Computed values

At the DFT-r2SCAN level, V7Ru5 [Cmmm, no. 65] shows an average QTAIM atomic volume of V of 10.0 Å³ and an average QTAIM atomic volume of Ru of 17.9 Å³. At the DFT-r2SCAN level, CrMnB [Fddd, no. 70] shows an average QTAIM atomic volume of Cr of 9.6 Å³, an average QTAIM atomic volume of Mn of 9.8 Å³ and an average QTAIM atomic volume of B of 8.6 Å³. At the DFT-r2SCAN level, Zr2MoZn [P4/mmm] shows an average QTAIM atomic volume of Zr of 15.8 Å³, an average QTAIM atomic volume of Mo of 22.7 Å³ and an average QTAIM atomic volume of Zn of 20.3 Å³. At the r2SCAN+U level, CaMnP2O7 [P21/c, no. 14] shows an average QTAIM atomic volume of Ca of 12.2 Å³, an average QTAIM atomic volume of Mn of 10.5 Å³, an average QTAIM atomic volume of P of 2.8 Å³ and an average QTAIM atomic volume of O of 15.1 Å³. At the r2SCAN+rVV10 level, AuAlS2 [C2/c] shows an average QTAIM atomic volume of Au of 29.5 Å³, an average QTAIM atomic volume of Al of 5.3 Å³ and an average QTAIM atomic volume of S of 32.2 Å³. According to DFT-r2SCAN, NaCu2NbS4 [Ama2, no. 40] has an average QTAIM atomic volume of Na of 11.0 Å³, an average QTAIM atomic volume of Cu of 13.8 Å³, an average QTAIM atomic volume of Nb of 14.0 Å³ and an average QTAIM atomic volume of S of 32.7 Å³. At the r2SCAN+rVV10 level, Ag3BiTe3 [R-3, no. 148] shows an average QTAIM atomic volume of Ag of 21.7 Å³, an average QTAIM atomic volume of Bi of 25.9 Å³ and an average QTAIM atomic volume of Te of 34.7 Å³. At the DFT-r2SCAN level, LiPb2RhO6 [P21/c, no. 14] shows an average QTAIM atomic volume of Li of 3.1 Å³, an average QTAIM atomic volume of Pb of 15.1 Å³, an average QTAIM atomic volume of Rh of 10.7 Å³ and an average QTAIM atomic volume of O of 12.2 Å³. At the DFT-r2SCAN level, Mg2PdCu [P4/mmm] shows an average QTAIM atomic volume of Mg of 5.7 Å³, an average QTAIM atomic volume of Pd of 27.8 Å³ and an average QTAIM atomic volume of Cu of 22.8 Å³. According to DFT-r2SCAN, TiCoRhIr [Pmmm] has an average QTAIM atomic volume of Ti of 8.6 Å³, an average QTAIM atomic volume of Co of 11.1 Å³, an average QTAIM atomic volume of Rh of 15.9 Å³ and an average QTAIM atomic volume of Ir of 18.2 Å³. At the DFT-r2SCAN level, MnRhPt2 [Cmmm, no. 65] shows an average QTAIM atomic volume of Mn of 10.0 Å³, an average QTAIM atomic volume of Rh of 14.1 Å³ and an average QTAIM atomic volume of Pt of 17.1 Å³. At the DFT-r2SCAN level, K3Tl3PtO8 [R-3m] shows an average QTAIM atomic volume of K of 18.6 Å³, an average QTAIM atomic volume of Tl of 17.3 Å³, an average QTAIM atomic volume of Pt of 12.8 Å³ and an average QTAIM atomic volume of O of 14.1 Å³. According to DFT-r2SCAN, Ba3Zn2Ga2 [C2/m, no. 12] has an average QTAIM atomic volume of Ba of 32.1 Å³, an average QTAIM atomic volume of Zn of 28.6 Å³ and an average QTAIM atomic volume of Ga of 36.6 Å³. According to r2SCAN+rVV10, Cs2Bi2SnS6 [C2/m, no. 12] has an average QTAIM atomic volume of Cs of 37.2 Å³, an average QTAIM atomic volume of Bi of 22.2 Å³, an average QTAIM atomic volume of Sn of 14.8 Å³ and an average QTAIM atomic volume of S of 31.4 Å³. According to DFT-r2SCAN, Sr2Pt2Zn3 [C2/m, no. 12] has an average QTAIM atomic volume of Sr of 20.0 Å³, an average QTAIM atomic volume of Pt of 27.8 Å³ and an average QTAIM atomic volume of Zn of 18.7 Å³. According to r2SCAN+rVV10, AgPuH2Br8 [P-1, no. 2] has an average QTAIM atomic volume of Ag of 18.0 Å³, an average QTAIM atomic volume of Pu of 18.8 Å³, an average QTAIM atomic volume of H of 5.1 Å³ and an average QTAIM atomic volume of Br of 36.0 Å³. At the DFT-r2SCAN level, Ta4NiGe [P4/mcc, no. 124] shows an average QTAIM atomic volume of Ta of 16.4 Å³, an average QTAIM atomic volume of Ni of 14.1 Å³ and an average QTAIM atomic volume of Ge of 17.2 Å³. According to DFT-r2SCAN, LaMg5Ag4 [P4/mmm, no. 123] has an average QTAIM atomic volume of La of 31.6 Å³, an average QTAIM atomic volume of Mg of 9.3 Å³ and an average QTAIM atomic volume of Ag of 31.5 Å³. At the DFT-r2SCAN level, Ba2SrF8 [C2/m, no. 12] shows an average QTAIM atomic volume of Ba of 22.6 Å³, an average QTAIM atomic volume of Sr of 16.1 Å³ and an average QTAIM atomic volume of F of 13.7 Å³. At the DFT-r2SCAN level, YSc3Zn8 [P3m1, no. 156] shows an average QTAIM atomic volume of Y of 16.1 Å³, an average QTAIM atomic volume of Sc of 12.7 Å³ and an average QTAIM atomic volume of Zn of 18.9 Å³. According to r2SCAN+rVV10, C11H13ON4Cl [P1] has an average QTAIM atomic volume of C of 9.3 Å³, an average QTAIM atomic volume of H of 5.8 Å³, an average QTAIM atomic volume of O of 16.0 Å³, an average QTAIM atomic volume of N of 12.3 Å³ and an average QTAIM atomic volume of Cl of 31.2 Å³. At the DFT-r2SCAN level, SrSbF7 [P-1, no. 2] shows an average QTAIM atomic volume of Sr of 17.1 Å³, an average QTAIM atomic volume of Sb of 8.1 Å³ and an average QTAIM atomic volume of F of 15.4 Å³. According to r2SCAN+U, inverse spinel NiFe2O4 [Imma, no. 74] has an average QTAIM atomic volume of Ni of 8.4 Å³, an average QTAIM atomic volume of Fe of 8.4 Å³ and an average QTAIM atomic volume of O of 11.9 Å³. At the DFT-r2SCAN level, Cr2Ru3Ir3 [Pm] shows an average QTAIM atomic volume of Cr of 9.1 Å³, an average QTAIM atomic volume of Ru of 13.9 Å³ and an average QTAIM atomic volume of Ir of 16.2 Å³.